Compound, Symmetry, Case, Method, Remark, Result
CuNi3Sn2, Immm, "(001) surface, 19.1 Å film", DFT-PBEsol, doubtful: it includes the strain energy of another functional's geometry, surface energy γ 1.18 J/m^2
CGeSi2, P3m1, "nitrogen substituting for carbon (N_C) (site 1 of 2), on 1 of 8 sublattice sites", DFT-PBEsol, -, cell length a 3.456 Å; c 11.68 Å; mean distance between the dopant and its 4 nearest neighbours 2.046 Å; ΔV/V (per-atom volumes) 0.333 %
CrRu2Zr, P4/mmm, "(110) facet, 6.7 Å thick film", DFT-PBE, -, surface energy γ 2.00 J/m^2
cobalt disilicide (CoSi2), -, "(110) slab, thickness ≈ 8 Å", BLYP, -, DOS within ~0.2 eV of EF 0.657 states/eV per atom
Sn3Si2C4Ge, P1, -, DFT-PBE, doubtful, average electron effective mass 0.28 m_e
Bi3O14SbSn4, R-3m, -, SevenNet-0 (machine-learned potential), -, ΔEf -1.50 eV per atom
HfC, P63/mmc, -, DFT-PBE, -, V/N 14.9 Å³ per atom
Sc2AlIn3N6, P1, -, DFT-PBE, -, average electron effective mass 0.30 m_e
Si2Tc2Th, I4/mmm, "lanthanum substituting for thorium (La_Th), at a (001) biaxial strain of +1.6% (ordered structure's axes), site fraction 1/5", DFT-r2SCAN, -, DOS within ~0.4 eV of EF 0.830 states/eV per atom
sphalerite zinc monoselenide, -, "neutral selenium self-interstitial (Se_i), 32 atoms per supercell", DFT-PBE, -, max. displacement of host atoms 1.212 Å
C4GeSi3Sn2, R3m, "(11-20) facet, 6.8 Å thick film", DFT-r2SCAN, doubtful: it includes the strain energy of another functional's geometry, surface energy γ 1.39 J/m^2
HfS4V, -, two-dimensional structure, BLYP, -, electron work function 5.63 eV
GeSi5N8, Pm, "O substituting for N (site 6 of 8), 1 in 24", DFT-PBE, -, cell length a 7.726 Å; b-axis length 2.976 Å; c 7.755 Å; mean distance between the dopant and its 3 nearest neighbours 1.842 Å; ΔV/V (per-atom volumes) 0.884 %
tetragonal perovskite lead(II) titanate, -, "neutral oxygen vacancy (V_O) (next to 2 Ti), 30-atom cell, μi = μi(pure element)", SevenNet-0 (machine-learned potential), doubtful: it relaxed to a cell whose proportions differ from the given one's by over 8%, defect formation energy 4.93 eV
AlN2Sc, -, "(11-20) slab, ~9 Å thick ({110} of the parent cubic lattice)", DFT-r2SCAN, -, calculated bandgap 1.36 eV
B2 rhodium aluminide, Pm-3m, "iron substituting for rhodium (Fe_Rh), on 1 of 16 sublattice sites", MACE-MPA-0 (machine-learned potential), -, substitution energy 1.48 eV